Compound; Symmetry; Functional; Result
LaCuC; #12; DFT (r2SCAN); magnetic moment 0.00 μB/atom
CuGaSe2 containing 10^20.7 Zn atoms/cm³, grown at 650 °C, anion richness 1 (0 = anion-poor, 1 = anion-rich) and copper share 0.75; -; VASP (PBEsol with hybrid band edges); "log10 of the holes per cm³ 17.58; acceptor level 0.0408 eV; log10 of the compensating charge per cm³ 20.39; supersaturation -0.215 eV"